Q: What does r2SCAN meta-GGA give for ordered Pt3Si1.5Ge0.5 [C2/m, monoclinic]?
A: The mean Ge–neighbor distance (7 nearest neighbors) is 2.623 Å and the mean Si–neighbor distance (7 nearest neighbors) is 2.519 Å.